DFT results

BaSrBiI [R3m] / DFT-PBEsol / volume 42.1 Å³/atom
GeO8Si2Sn [Cmmm] / DFT-PBEsol / volume 9.3 Å³/atom